Computed values

| Crystal | Symmetry | System | Functional | Remark | Result |
|---|---|---|---|---|---|
| B2PSb | R3m, No. 160 | - | DFT (r2SCAN) | - | volume 14.8 Å³ per atom |
| Mo2Ru3Al2Rh | Amm2, No. 38 | - | hybrid DFT (HSE06) | - | density of states within about 0.2 eV of the Fermi level 0.371 states/eV per atom |
| InGa2N2As | P3m1 | at 15 GPa | DFT (r2SCAN) | without LO-TO splitting | top optical phonon 714 cm⁻¹ |
| Pt8Co2ZnHg | I4/mmm | - | MACE-MPA-0 (machine-learned potential) | - | energy of formation -0.10 eV per atom |